Calculated properties

Within DFT (r2SCAN), La3Ru in Pnma is found to have a per-atom electron population of the occupied La(5d) states of 2.2, a centre of gravity of the occupied La 5d states with respect to the Fermi energy of -1.47 eV, a per-atom electron population of the occupied La(4f) states of 0.2, a centre of gravity of the occupied La 4f states with respect to the Fermi energy of -1.55 eV, a per-atom electron population of the occupied Ru(4d) states of 7.3 and a centre of gravity of the occupied Ru 4d states with respect to the Fermi energy of -2.16 eV.
Within DFT (r2SCAN), ScAu4Zn2Al in R-3m is found to have a per-atom electron population of the occupied Al(3p) states of 2.7 and a centre of gravity of the occupied Al 3p states with respect to the Fermi energy of -4.64 eV.
Within DFT (r2SCAN), Ba2Ni2Ga in C2/c is found to have a magnitude of the Ni quadrupole coupling constant of 7.49 MHz, a highest-frequency Ni NQR line of 3.87 MHz, a Ga-site Vzz of -4.82 ×10²¹ V/m², a Ga-site field-gradient asymmetry parameter of 0.44, a magnitude of the Ga quadrupole coupling constant of 19.9 MHz and a highest-frequency Ga NQR line of 10.3 MHz.
TiNbIn in C2/m was studied in DFT (r2SCAN), where its λ at the reflectance dip equals 400 nm and its dip reflectance equals 50 %.
Within DFT (r2SCAN), Ca2AgNiN2 in Pmmm is found to have an Ag-site Vzz of -24.2 ×10²¹ V/m², an Ag-site field-gradient asymmetry parameter of 0.29, a Ca-site Vzz of 2.11 ×10²¹ V/m², a Ca-site field-gradient asymmetry parameter of 0.42, a magnitude of the Ca quadrupole coupling constant of 2.08 MHz and a highest-frequency Ca NQR line of 0.438 MHz.
AgAu14Al in P4/mmm was studied in DFT (r2SCAN), where its DOS(EF) equals 0.32 per eV per atom.
Within DFT (r2SCAN), PaRuPt2 in P4/mmm is found to have a DOS(EF) of 0.82 per eV per atom.
CuZnCr4S8 in F-43m was studied in DFT (r2SCAN), where its shear modulus equals 36.4 GPa, its Young's modulus (Y) equals 96.8 GPa, its transverse contraction ratio equals 0.33, its ρ_calc equals 4.03 g/cm^3, its incompressibility K equals 95.6 GPa and its universal anisotropic index equals 0.02.
Within DFT (r2SCAN), Ba3Zn2Sn7 in Cmmm is found to have a per-atom electron population of the occupied Sn(5p) states of 3.1 and a centre of gravity of the occupied Sn 5p states with respect to the Fermi energy of -2.41 eV.
Within DFT (r2SCAN), Sr3Pd4Ga2 in C2/m is found to have an average Bader charge of Sr of 1.34 e, an average Bader charge of Pd of -0.99 e and an average Bader charge of Ga of -0.03 e.
Within DFT (r2SCAN), SrCa2 in P-3m1 is found to have a μ0M of 0.042 T and a spin polarization of the density of states at the Fermi level of -8 %.
Sc3Ir2 in P-3m1 was studied in DFT (r2SCAN), where its average Bader charge of Sc equals 1.54 e and its average Bader charge of Ir equals -2.30 e.
Pd9AuIn2 in P4/mmm was studied in DFT (r2SCAN), where its per-atom electron population of the occupied In(5p) states equals 1.9 and its centre of gravity of the occupied In 5p states with respect to the Fermi energy equals -3.69 eV.
Fe5O(PO4)3 in P-1 was studied in r²SCAN+U, where its atomic volume equals 12.0 Å^3/atom.
Cd2SnGeAs4 in I-4 was studied in hybrid DFT (HSE06), where its calculated band gap equals 0.41 eV.
Within DFT (r2SCAN), CaScAl in P63/mmc is found to have a visible light transmission (VLT) through a 10 nm film of 33 %, an energy width ΔE of the hyperbolic window of 0.00 eV and an interband ε2 averaged over 800–2500 nm of 38.